{"formula": "low-density a-InGaZnO4 model with ρ = 4.75 g·cm⁻³", "case": "Ga atom (bonded to 4 O at 1.80 to 1.85 Å), sample 3, generated by quenching, no defect introduced", "xc": "LAK on r2SCAN geometries", "remark": "such values missed their lab check; a learned potential made the glass", "⁷¹Ga quadrupolar coupling constant C_Q [MHz]": 15.4}